formula, space group, case, theory, remark, result
rock-salt SrS, Fm-3m, "(001) surface, 17.9 Å film", PET-OMat-S (machine-learned potential), -, surface energy per unit area 0.4 J m-2
D03 triiron silicide, -, "Co(Si) center, sublattice concentration 1/8", HSE06, doubtful: it includes the strain energy of another functional's geometry, substitution energy -1.2 eV
LaNi4Si2, I4/mcm, "(101) surface, 10.3 Å film", PBEsol, -, electron work function 3.5 eV
(100) BaAgSi surface, Immm, slab thickness = 4.5 Å, BLYP, doubtful: it includes the strain energy of another functional's geometry, surface energy per unit area 0.5 J m-2
ordered Ta0.5Nb0.5W, F-43m, "Pb(Nb) center, sublattice concentration 1/8", HSE06, doubtful, substitution energy 2.3 eV
Hf4NO, P-1, "neutral Hf vacancy (next to 1 N and 2 O), 36-atom cell, from the pure elements", MACE-MPA-0 (machine-learned potential), -, energy of formation 2.5 eV
(100) LaBiO2Te surface, I4mm, slab thickness = 8.1 Å, HSE03, -, valence band maximum below the vacuum level 4.1 eV
(110) HfTa4Ir5 surface, P4/mmm, slab thickness = 4.1 Å, r2SCAN, -, electron work function 4.3 eV
Ba2Mg6Ga3, P31m, "Sn(Ga) center, sublattice concentration 1/9", r2SCAN, -, electronic DOS in a window of about ±0.4 eV centered on the Fermi energy 0.596 states/eV per atom
Co2Pd4Ni5, C2/m, -, r2SCAN, -, net magnetization 0.8 Bohr magnetons per atom
AuAg, Pmma, "(001) surface, 20.0 Å film", HSE06, doubtful: it includes the strain energy of another functional's geometry, surface energy per unit area 0.8 J m-2
ordered Mg2Si0.25Sn0.75, Pm-3m, "In(Sn) center, sublattice concentration 1/6", PET-OMat-S+D3(BJ) (machine-learned potential), -, substitution energy 0.6 eV
Ba2VS4, I4/mmm, "Fe substituting for V, 1 in 5", PET-OMat-S (machine-learned potential), -, substitution energy 2.0 eV
(10-10) Nb6C5N surface, P-31m, slab thickness = 4.6 Å, r2SCAN, -, electronic DOS in a window of about ±0.2 eV centered on the Fermi energy 0.899 states/eV per atom
La4CoBi2, Cmmm, -, HISS+SOC, -, calculated bandgap energy 0.0 eV
Sr2Rh3Sn, R-3m, "Ba(Sr) center, sublattice concentration 1/8", PBEsol, -, electronic DOS in a window of about ±0.4 eV centered on the Fermi energy 0.640 states/eV per atom